Computed values

With rev-vdW-DF2, we obtain for an ordered monolayer of the alkyne C10H18 (R-C≡CH → RCC* + ½ H2, R = octyl) on clean Mo(110) single-crystal surface (packing density 4.77 molecules/nm², 1 per supercell) (remark: this kind of calculation missed its lab check; such changes were mostly too negative) a work function difference (coated minus uncoated) of -0.91 eV.
With r2SCAN+rVV10, we obtain for HfCl4 adsorbed on amorphous InGaZnO4 with 6.9 OH per nm² (coverage 0.86 per nm², intact) (remark: one small patch, and a learned potential made the glass; the surface is metastable, as it has a lower form; a bond of the surface opens) a net QTAIM charge of the adsorbate of -0.19 e and a vacuum energy level shift on adsorption of 1.43 eV.
Calculations on the surface reaction CH3NC(CH3)NC_ads → CH2NC(CH3)NC_ads + H_ads on single-crystal Ru(0001) with harmonic transition-state theory on r2SCAN+rVV10//rev-vdW-DF2 (remark: the same calculation in rev-vdW-DF2 missed its lab check on barriers) yield a base-10 logarithm of the forward reaction rate constant in s⁻¹ at 200 °C of 9.8, a base-10 logarithm of the forward reaction rate constant in s⁻¹ at 300 °C of 10.3, a base-10 logarithm of the forward reaction rate constant in s⁻¹ at 400 °C of 10.7 and a log10 of the reverse rate constant in s⁻¹ at 300 °C, per site at unit coverages of 6.2.
Calculations on the reaction [C2H3O2]* + MoO2Cl2 → Cl* + [C2H3O2]MoO2Cl at a full inhibitor layer of acetic acid (bound by AcOH + NH2* → C2H3O2* + NH3; 4.3 per nm²) on amorphous Si3N4 with 4.3 NH2 and 4.3 NH per 100 Å² of surface (surface cell area 1.16 nm²) with rev-vdW-DF2//r2SCAN+rVV10 (remark: not checked against measurements; its edge-sharing tetrahedra may be unusually reactive; one patch of a glass that a learned potential made; the slab has a lower form) yield a ΔE, separated reactants → separated products of 0.38 eV.
With optB88-vdW//rev-vdW-DF2, we obtain for the reaction SiH3CH2CHCH2* → CH2CHCH2* + SiH3* on Si-terminated NiSi2(111) (remark: the same calculation in rev-vdW-DF2 missed its lab check) an intrinsic activation energy of the surface step, from the adsorbed reactant of 1.16 eV and a transition-state level on the energy profile, with the gas-phase reactant as zero of 0.04 eV.
With r2SCAN+rVV10, we obtain for an F atom (bonded to Si of the surface; one of 2 alike) of reacted F2 (split into 2 × F (on Si)) on Si(111), with one H on each top Si atom (coverage 0.87 per nm²) (remark: other products may be lower) a r(F_ads–Si_surf) of 1.62 Å and a Δz above the uppermost heavy atom of the adsorbate-free surface of 1.7 Å.
Calculations on one impact of a neutral 25 eV Ar atom on adsorbate-free monoclinic HfO2(-111) (normal impact, in-plane distance from the aim point 0.83 Å for O (depth 1.0 Å) and 1.46 Å for Hf (depth 1.5 Å), sample at 0 K, depths referenced to the topmost host atom, negative outward) with r2SCAN molecular dynamics (remark: one trajectory, not a mean) yield a depth coordinate of the projectile at time 37.7 fs of 0.40 Å, a depth coordinate of the projectile at time 53.6 fs of 0.29 Å, a depth coordinate of the projectile at time 78.8 fs of -0.27 Å, a depth coordinate of the projectile at time 102.8 fs of -0.94 Å, a depth coordinate of the projectile at time 144.8 fs of -2.16 Å and a depth coordinate of the projectile at time 165.8 fs of -2.78 Å.
With rev-vdW-DF2, we obtain for SiH3OC(CH3)(CHC(CH3)(O))/Ir(111) (remark: this method missed its lab check on binding energies; a lower, chelated state may have been missed) a harmonic free energy of adsorption at 10 Pa and 200 °C of -0.11 eV, a harmonic free energy of adsorption at 10 Pa and 300 °C of 0.18 eV and a harmonic free energy of adsorption at 10 Pa and 400 °C of 0.48 eV.
With r2SCAN on r2SCAN+rVV10 geometries, we obtain for a Si atom (in C8H11O2Si; bonded to 2 O and C, and to O of the surface) of the adsorbed product of the step O-H* + SiPh(OMe)3 → O-SiPh(OMe)2* + MeOH on amorphous SiO2 with 4.1 OH per nm² (coverage 0.69 per nm²) (remark: one small patch, and a learned potential made the glass; the surface is metastable, as it has a lower form; the product may have lower forms) a Bader effective charge of silicon in the ground state of 3.10 e, a Bader atomic charge q(Si) in the core-hole final state, hole charge counted of 2.93 e and an adsorbate Bader electron gain in the core-hole state (overstates charge transfer) of 0.20.
Calculations on F on N's site in wurtzite GaN in P63mc (charge +1, spin 1/2, about Cs symmetry) with r2SCAN on HSE06 geometries (remark: this charge is never the stable one) yield a sum of F atomic spin populations of 0.13 electrons, a sum of Ga atomic spin populations of 0.50 electrons and a sum of N atomic spin populations of 0.37 electrons.
With r2SCAN+rVV10, we obtain for the Wulff shape of monoclinic (P21/c) Hf0.5Zr0.5O2 (with water at a chemical potential of -1.0 eV from a free molecule's energy at 0 K, built from the faces (-101), (-111), (001), (010), (011), (100), (101), (110), (111)) (remark: not checked against measurements) an area share of the (-111) faces of 19 %, an area share of the (111) faces of 14 %, an area share of the (001) faces of 9 %, an area share of the (100) faces of 8 %, an area share of the (010) faces of 8 % and an area share of the (-101) faces of 6 %.
Calculations on tetragonal ZrO2 (P42/nmc) (lattice-matched to the polar phase's (111) plane under 0% biaxial strain, in its own preferred orientation by energy) with PBEsol (remark: not checked against measurements) yield a mean optical dielectric constant of 5.58.
With r2SCAN, we obtain for oxygen trapped by the tantalum vacancy in TaC (tantalum monocarbide) in No. 225 (remark: not checked against measurements) a log10 of the vacancy concentration per host atom required to trap 50% of the O at 100 °C of -39.7, a log10 of the vacancy concentration per host atom required to trap 50% of the O at 400 °C of -22.7 and a log10 of the vacancy concentration per host atom required to trap 50% of the O at 800 °C of -14.8.
Calculations on Si-Si oxidation in the Si(SiH3)(OH)2-SiH3 silicon cluster model by H2O2(aq) (microsolvated by 3 additional H2O, c(etchant) = 1 mol/L, oxidation in multiple steps) with LC-ωPBE-D3(BJ)/SMD//B3LYP-D4 (remark: this method missed its lab check) yield an effective activation Gibbs energy at 25 °C (maximum rise above the lowest preceding minimum, reactants included) of 106.0 kJ/mol and a log10 k (Eyring, per bond, k in s⁻¹, 25 °C, 1 M etchant) of -5.8.
With HSE06//r2SCAN+rVV10, we obtain for the reaction O(surface) + F2(g) → 2 F(surface) + 1/2 O2(g) on initially bare (100) surface of MgO after replacing 8.5 O per nm² with 2 F each (1.41 nm² supercell) (remark: not checked against measurements; a rebuilt layer, which a real surface needn't reach) an integral reaction energy at this coverage, averaged from zero coverage of -5.40 eV.
With r2SCAN+rVV10, we obtain for a surface Al atom (bonded to 6 Al, and to N of the adsorbate; 0.3 Å above the adsorbate-free surface's top heavy atom) beside the adsorbed product of the step SiMe3* → SiMe2* + Me* (earlier: SiMe3(NMe2) dissociates at its bond to NMe2) on uncovered (111) face of aluminum (0.91 nm⁻² coverage) (remark: the product may have lower forms) a minimum Al–Al bond length of 2.83 Å, a d_max(Al–Al) of 3.02 Å and an Al–N bond length to the adsorbate of 2.00 Å.
Calculations on the surface reaction hfac(ads) + N2H4(ads) → Hhfac(ads) + NH2NH(ads) on Cu(111) (Hhfac: hexafluoroacetylacetone (enol), hfac: hexafluoroacetylacetonate) with harmonic transition-state theory on rev-vdW-DF2 (remark: this method missed its lab check on barriers; a lower minimum lies just before the saddle) yield a lg(kf/s⁻¹) at 200 °C, site-normalised, unit coverages of 8.2, a lg(kf/s⁻¹) at 300 °C, site-normalised, unit coverages of 8.7 and a lg(kf/s⁻¹) at 400 °C, site-normalised, unit coverages of 9.1.
Calculations on the aqueous In(OH)2(H2O)-PH2 + OH⁻ reaction (In–P cleavage, InP cluster model) (3 more waters included explicitly, 1 mol dm⁻³ etchant, proceeds by hydrolysis) with PBE0-D3(BJ)/SMD//B3LYP-D4 (remark: this method missed its lab check; the change with temperature is unreliable; the metal has fewer neighbors than in many solids, so may react far more easily than its film; the metal may hold too few waters; ωB97M-V's barriers on metals are below measured ones) yield a log10 k (Eyring, per bond, k in s⁻¹, 80 °C, 1 M etchant) of -4.4.
With a collision-limit estimate on CCSD(T)//PBE0-D3(BJ), we obtain for the gas-phase reaction PbF2 → PbF + F (remark: not checked against measurements; spin-orbit coupling is treated only roughly) an upper bound on log10(k∞/s⁻¹) at 200 °C of -31.0, an upper bound on log10(k∞/s⁻¹) at 300 °C of -22.8 and an upper bound on log10(k∞/s⁻¹) at 400 °C of -17.1.
Calculations on the elementary step *WBr5 + *Si(CH3)3 → *WBr4 + *SiBr(CH3)3 on the W(110) surface with rev-vdW-DF2 (remark: this method puts whole depositions too far uphill) yield a reaction energy with each species adsorbed separately of 0.55 eV.